Computed values

formula & space group & method & result \\
\hline
(100) Cu2ZnSiSe2S2 surface & C2 & r²SCAN+rVV10 & surface energy γ 0.59 J/m2 \\
Mg5Ta3N8 & R-3m & r2SCAN meta-GGA & maximum zone-center phonon frequency without the nonanalytic correction 712 1/cm; min. optical phonon freq. 48 1/cm; phonon ω_rms 420 1/cm \\
Bi6ZrO12 & R-3 & r2SCAN meta-GGA & mean atomic volume 15.3 Å^3/atom \\
BaMg2O3 & Cmc21 & r2SCAN meta-GGA & calculated minimum direct energy gap 4.32 eV \\
AgHgSI & P212121 & strained cells' levels (r²SCAN, without spin-orbit coupling) & deformation potential constant for holes 1.2 eV \\
PbCrO(BO3) & Pnma & r²SCAN+U & density 6.49 g/cm3; decomposition energy ΔEd (compound minus competing phases) -28 meV per atom \\
Zr4CoN2 & Cmcm & r2SCAN meta-GGA & calculated bandgap 0.00 eV \\
InB3O6 & Ibam & r2SCAN meta-GGA & calculated bandgap 3.07 eV \\